Simulation summary

Au5SiP (P4/mmm)
functional: DFT-LDA
heat of formation: 0.19 eV per atom